Calculated properties

Formula & System & Theory & Remark & Stable charge state in the p-type limit (E_F at the top of the 4H-SiC valence band) [e] & Stable charge q for a Fermi energy at the 4H-SiC conduction-band edge [e] \\
\hline
C_Si near the 4H-SiC(1-100)/SiO2 interface & 5.8 Å from interface 1 in a-SiO2, coordinated by 4 O & HSE & one site in one model; shallow levels aren't counted; includes a wider rearrangement of the stack; its depth differs with its charge & 1 & 0.00 \\